First-principles data

| crystal | space group | theory | remark | energy of mixing ΔE<sub>mix</sub> (reference states: LiCl and LiBr, both in space group Fm-3m) [meV/atom] |
|---|---|---|---|---|
| Li4BrCl3 | Pm-3m | WC | doubtful: it includes the strain energy of another functional's geometry | 12.21 |